InAgPt2 in P4/mmm
functional: DFT-LDA
C13: 186.4 GPa
C33: 260.5 GPa
C44: 99.08 GPa
VRH Poisson's ratio: 0.348
polycrystalline longitudinal elastic wave velocity vl: 4.346 km s⁻¹
transverse wave speed cT in a polycrystalline solid: 2.100 km s⁻¹

Bi2CuNi in P-3m1
functional: DFT (PBEsol)
C13: 66.82 GPa
C33: 142.6 GPa
C44: 43.82 GPa
VRH Poisson's ratio: 0.325
polycrystalline longitudinal elastic wave velocity vl: 3.542 km s⁻¹
transverse wave speed cT in a polycrystalline solid: 1.804 km s⁻¹

HfZr2GeC4 in P3m1
functional: DFT (PBEsol)
C13: 110.0 GPa
C33: 261.4 GPa
C44: 32.64 GPa
VRH Poisson's ratio: 0.356
polycrystalline longitudinal elastic wave velocity vl: 5.700 km s⁻¹
transverse wave speed cT in a polycrystalline solid: 2.696 km s⁻¹

In2AuPd in P-3m1
functional: HSE12
C13: 67.02 GPa
C33: 187.3 GPa
C44: 29.35 GPa
VRH Poisson's ratio: 0.438

LaCsSeTe in R3m
functional: DFT (PBEsol)
C13: 20.22 GPa
C33: 51.73 GPa
C44: 18.36 GPa
VRH Poisson's ratio: 0.270
polycrystalline longitudinal elastic wave velocity vl: 3.168 km s⁻¹
transverse wave speed cT in a polycrystalline solid: 1.778 km s⁻¹

Sc2N in P-3m1
functional: DFT (PBEsol)
C13: 31.71 GPa
C33: 192.9 GPa
C44: 3.97 GPa
direction-averaged ωp: 3.346 eV
unscreened plasma energy in the basal plane: 3.601 eV
intraband plasma frequency ωp (E ∥ c): 2.768 eV

AlGaInN3 in P6_3mc
functional: DFT (PBEsol)
C13: 95.58 GPa
C33: 344.5 GPa
C44: 67.93 GPa
VRH Poisson's ratio: 0.288
HV (empirical estimate): 12.55 GPa
polycrystalline longitudinal elastic wave velocity vl: 7.020 km s⁻¹

RhZn2In in I-4m2
functional: DFT (PBEsol)
C13: 93.69 GPa
C33: 217.7 GPa
C44: 69.57 GPa
direction-averaged ωp: 5.111 eV
unscreened plasma energy in the basal plane: 5.466 eV
intraband plasma frequency ωp (E ∥ c): 4.312 eV

GaNiAu2 in P4/mmm
functional: hybrid DFT (HSE06)
C13: 143.6 GPa
C33: 169.9 GPa
C44: 57.76 GPa
VRH Poisson's ratio: 0.398
polycrystalline longitudinal elastic wave velocity vl: 3.696 km s⁻¹
transverse wave speed cT in a polycrystalline solid: 1.524 km s⁻¹

CdZn4S3Se2 in R3m
functional: DFT (PBEsol)
C13: 43.36 GPa
C33: 127.3 GPa
C44: 22.98 GPa
VRH Poisson's ratio: 0.324
polycrystalline longitudinal elastic wave velocity vl: 4.649 km s⁻¹
transverse wave speed cT in a polycrystalline solid: 2.372 km s⁻¹

Bi4Mg4Rb2KCs in I4mm
functional: hybrid DFT (HSE06)
C13: 10.22 GPa
C33: 23.01 GPa
C44: 8.50 GPa
VRH Poisson's ratio: 0.230
polycrystalline longitudinal elastic wave velocity vl: 2.650 km s⁻¹
transverse wave speed cT in a polycrystalline solid: 1.570 km s⁻¹

InSiCN in P3m1
functional: DFT (PBEsol)
C13: 80.29 GPa
C33: 421.9 GPa
C44: 72.61 GPa
VRH Poisson's ratio: 0.259
HV (empirical estimate): 14.91 GPa
polycrystalline longitudinal elastic wave velocity vl: 7.369 km s⁻¹

HgRb4P2 in R-3m
functional: DFT (PBEsol)
C13: 7.70 GPa
C33: 38.22 GPa
C44: 5.27 GPa
VRH Poisson's ratio: 0.294
polycrystalline longitudinal elastic wave velocity vl: 2.667 km s⁻¹
transverse wave speed cT in a polycrystalline solid: 1.441 km s⁻¹

RhLaH6 in R-3m
functional: SG4
C13: 39.32 GPa
C33: 109.6 GPa
C44: 46.28 GPa
VRH Poisson's ratio: 0.221
polycrystalline longitudinal elastic wave velocity vl: 4.842 km s⁻¹
transverse wave speed cT in a polycrystalline solid: 2.898 km s⁻¹

Zn7S2Se3Te2 in R3m
functional: DFT (PBEsol)
C13: 36.84 GPa
C33: 116.5 GPa
C44: 24.14 GPa
VRH Poisson's ratio: 0.303
polycrystalline longitudinal elastic wave velocity vl: 4.363 km s⁻¹
transverse wave speed cT in a polycrystalline solid: 2.320 km s⁻¹

AuCoSr2O in P4/mmm
functional: DFT (PBEsol)
C13: 41.96 GPa
C33: 219.0 GPa
C44: 31.56 GPa
maximum atom-resolved spin moment: 0.934 μB
VRH Poisson's ratio: 0.276
polycrystalline longitudinal elastic wave velocity vl: 4.013 km s⁻¹

BiMn2BaAs in I4mm
functional: DFT (PBEsol)
remark: not the ground state
C13: 47.33 GPa
C33: 83.12 GPa
C44: 43.26 GPa
maximum atom-resolved spin moment: 2.238 μB
VRH Poisson's ratio: 0.266
polycrystalline longitudinal elastic wave velocity vl: 3.757 km s⁻¹

TaCaN2 in R-3m
functional: hybrid DFT (HSE06)
C13: 105.9 GPa
C33: 421.4 GPa
C44: 154.4 GPa
VRH Poisson's ratio: 0.200
polycrystalline longitudinal elastic wave velocity vl: 7.079 km s⁻¹
transverse wave speed cT in a polycrystalline solid: 4.335 km s⁻¹

ZnAgPdBa in R3m
functional: DFT (PBEsol)
C13: 28.05 GPa
C33: 72.44 GPa
C44: 14.98 GPa
direction-averaged ωp: 4.496 eV
unscreened plasma energy in the basal plane: 5.117 eV
intraband plasma frequency ωp (E ∥ c): 2.874 eV

Cs2CoS2F in P-3m1
functional: SOGGA11
C13: 7.14 GPa
C33: 57.81 GPa
C44: 9.50 GPa
VRH Poisson's ratio: 0.237
polycrystalline longitudinal elastic wave velocity vl: 3.250 km s⁻¹
transverse wave speed cT in a polycrystalline solid: 1.908 km s⁻¹

Ag2Ni5 in I4/mmm
functional: DFT (PBEsol)
C13: 160.0 GPa
C33: 207.6 GPa
C44: 86.69 GPa
maximum atom-resolved spin moment: 0.636 μB
VRH Poisson's ratio: 0.345
polycrystalline longitudinal elastic wave velocity vl: 5.148 km s⁻¹

hcp barium metal in P6_3/mmc
functional: DFT (PBEsol)
C13: 1.02 GPa
C33: 21.15 GPa
C44: 5.49 GPa
polycrystalline longitudinal elastic wave velocity vl: 1.915 km s⁻¹
lab value: Ba (Im-3m): longitudinal speed of sound = 2080 m/s, or 2.08 km/s (295 K)

InSrGeH in P3m1
functional: HISS
C13: 18.22 GPa
C33: 56.98 GPa
C44: 32.96 GPa
VRH Poisson's ratio: 0.196
polycrystalline longitudinal elastic wave velocity vl: 4.218 km s⁻¹
transverse wave speed cT in a polycrystalline solid: 2.595 km s⁻¹

SnNi2Ag in P4/mmm
functional: DFT (PBEsol)
C13: 146.8 GPa
C33: 176.3 GPa
C44: 84.86 GPa
direction-averaged ωp: 4.625 eV
unscreened plasma energy in the basal plane: 4.550 eV
intraband plasma frequency ωp (E ∥ c): 4.770 eV